monoclinic CaMgZn₄As₄ (P2/m, No. 10), sheared by +1.5% between the [100] and [010] axes | PET-MAD-S 1.6+D3(BJ) (machine-learned potential) | E(ε) − E(0) 0.330 meV atom⁻¹ | τ 0.342 GPa
C14 Laves phase TiFe₂, +2% (112̄0) biaxial strain, out-of-plane dimension fixed | PBEsol (remark: doubtful) | E(ε) − E(0) 12.30 meV atom⁻¹
2H-copper indium oxide (P6₃/mmc, No. 194), (112̄0) plane strained biaxially by -1.6% | PBE | E(ε) − E(0) 5.942 meV atom⁻¹ | average in-plane stress (tensile positive) -4.057 GPa
rhombohedral Ta₂MoCo₉ (R3m, No. 160), (0001) plane strained biaxially by -0.8% | EAM (force field) | E(ε) − E(0) 1.864 meV atom⁻¹ | average in-plane stress (tensile positive) -3.112 GPa